Simulation summary

clean monoclinic ZrO2(001) slab, O atom (in CH3O; bonded to C, and to 2 Zr of the surface) of reacted MeOH (split into CH3O (on Zr) and H (on O)), coverage 0.93 per nm²
functional: PBEsol ΔSCF on r2SCAN+rVV10 geometries
remark: its lab check passed, but had no case like this; the surface is metastable, as it has a lower form; other products may be lower
BE(O 1s) relative to E_vac of the surface prior to adsorption (single-line experimental calibration): 537.08 eV
O 1s CLS relative to the substrate component: 1.27 eV

(0001) face of hexagonal-phase La2O3 after hydroxylation, with OH at an areal density of 10.0 nm⁻², surface O atom (bonded to H and 2 La, and to Ta of the adsorbate; donating an H bond to O; 0.1 Å below the adsorbate-free surface's top heavy atom) beside the adsorbed product of the step O-H* + O-Ta(NMe2)4* → (O)2Ta(NMe2)3* + HNMe2 (earlier: Ta(NMe2)5 binds at O-H and loses NMe2 as HNMe2), coverage 0.83 per nm²
functional: r2SCAN ΔSCF on r2SCAN+rVV10 geometries
remark: its lab check passed, but had no case like this; one of several forms of this termination; the surface is metastable, as it has a lower form; the product may have lower forms; a little less sure, as it converged slowly
BE(O 1s) relative to E_vac of the surface prior to adsorption (single-line experimental calibration): 534.69 eV